Ce2NI3 in #12 by hybrid DFT (HSE06) -> calculated least direct gap 1.60 eV
TaFeOsAl in #216 by hybrid DFT (HSE06) -> calculated least direct gap 1.49 eV, calculated band gap with spin-orbit coupling 1.14 eV, calculated least direct gap with spin-orbit coupling 1.45 eV
Rb2RuBr4F2 in C2/m by hybrid DFT (HSE06) -> calculated least direct gap 2.29 eV
Sr11Os4O24 in #15 by hybrid DFT (HSE06) -> calculated least direct gap 1.32 eV
CuNi2F6 in #12 by hybrid DFT (HSE06) -> calculated least direct gap 4.09 eV
orthorhombic NbO(PO4) by GW (G0W0 from r²SCAN) -> calculated least direct gap 4.33 eV, quasiparticle weight at valence top 0.74, quasiparticle weight at conduction bottom 0.78, calculated band gap with spin-orbit coupling 4.29 eV, calculated least direct gap with spin-orbit coupling 4.32 eV
Sr5Hf3F22 in #18 by DFT (r2SCAN) -> calculated least direct gap 7.08 eV, calculated band gap with spin-orbit coupling 7.06 eV
Y2WO6 in #19 by hybrid DFT (HSE06) -> calculated least direct gap 5.02 eV, calculated band gap with spin-orbit coupling 4.94 eV, calculated least direct gap with spin-orbit coupling 4.94 eV
Tl4Sn5S12 in #2 by hybrid DFT (HSE06) -> calculated least direct gap 2.15 eV, calculated band gap with spin-orbit coupling 2.06 eV, calculated least direct gap with spin-orbit coupling 2.13 eV [expt.: band gap 1.51 eV]
ordered ZrI0.5Cl2.5 in #38 by hybrid DFT (HSE06) -> calculated least direct gap 0.98 eV, calculated band gap with spin-orbit coupling 0.95 eV, calculated least direct gap with spin-orbit coupling 0.99 eV
K2TaF7 in Pnma by hybrid DFT (HSE06) -> calculated least direct gap 7.99 eV, calculated band gap with spin-orbit coupling 7.91 eV, calculated least direct gap with spin-orbit coupling 7.91 eV
PrAcS3 in #62 by hybrid DFT (HSE06) (remark: 4f levels left out) -> calculated least direct gap 1.87 eV, calculated band gap with spin-orbit coupling 1.81 eV, calculated least direct gap with spin-orbit coupling 1.81 eV